Calculated properties

ordered Hf₀.₆Ti₀.₄SSe [Cm], -3% (010) biaxial strain, out-of-plane dimension fixed
functional: vdW-DF-cx
electronic density of states near the Fermi level (within about 0.4 eV): 0.224 states/eV per atom

Zn₂Al [Immm]
functional: PET-MAD-S 1.6 (machine-learned potential)
Hill-averaged shear modulus G_H: 25.84 GPa
Young's modulus (Voigt–Reuss–Hill average): 68.79 GPa
Poisson's ratio (Voigt–Reuss–Hill average): 0.331
longitudinal wave speed c_L in a polycrystal: 4.192 km/s
aggregate shear-wave velocity V_S: 2.106 km/s
Debye temperature from elastic constants: 285.2 K